DFT results

MgMnO2 (space group P4/mmm, tetragonal) was studied in PBEsol (remark: not the ground state), where its V/N equals 10.1 A^3/atom. Within PBEsol, Pb3SnTi2O9 (space group P4/mmm, tetragonal) is found to have a V/N of 12.5 A^3/atom. cubic double perovskite Sr2GaSbO6 (+2% (110) biaxial strain) was studied in PBEsol, where its V/N equals 12.6 A^3/atom. Within r2SCAN, NaNbN2 (space group R-3m, rhombohedral) (under uniaxial strain of +2% in the [1-100] direction) is found to have a V/N of 12.0 A^3/atom. Ag6STeCl2 (space group C2) was studied in PET-MAD-S 1.6 (machine-learned potential) (remark: doubtful: it relaxed to a cell whose proportions differ from the given one's by over 8%), where its V/N equals 23.5 A^3/atom. Within SevenNet-0 (machine-learned potential), TaVN2 (space group P-6, hexagonal) is found to have a V/N of 10.6 A^3/atom. Hg2STe (space group R3m, rhombohedral) was studied in PBEsol, where its V/N equals 29.9 A^3/atom. Within PBEsol, MnNiF4 (space group Cmmm, orthorhombic) (under uniaxial strain of -0.8% in the [100] direction) is found to have a V/N of 11.8 A^3/atom.